{"compound": "Ta3NbC4 (tantalum niobium carbide)", "space_group": "Cmmm", "method": "DFT (r2SCAN)", "formation energy [eV per atom]": -0.66}